{"formula": "HfV2NbN4", "sg": "P-6m2", "xc": "r²SCAN", "electronic density of states near the Fermi level (within about 0.2 eV) [states/eV per atom]": 0.236, "arithmetic mean of the Voigt and Reuss shear moduli [GPa]": 185.6, "VRH Young's modulus [GPa]": 464.3, "elastic stiffness constant C11 [GPa]": 573.6, "elastic stiffness constant C12 [GPa]": 172.3, "elastic stiffness constant C13 [GPa]": 156.7}
{"formula": "B2 MgPd", "xc": "DFT-LDA", "remark": "doubtful: the k-mesh, or the interpolation on it, may be too coarse", "electronic density of states near the Fermi level (within about 0.2 eV) [states/eV per atom]": 0.444, "average electron speed at the Fermi level [10⁵ m/s]": 7.775}
{"formula": "ordered Ga0.5Al0.5Sb", "sg": "P-4m2", "xc": "PBEsol+D3(BJ)", "atomic volume [Å³ per atom]": 28.0}
{"formula": "wurtzite aluminum nitride", "case": "under uniaxial strain of -3% in the [1-100] direction", "xc": "GGA-PBEsol", "harmonic mean of the directional hole effective masses [m0]": 0.923, "elastic strain energy [meV/atom]": 9.434, "σ (uniaxial, tension positive) [GPa]": -9.399}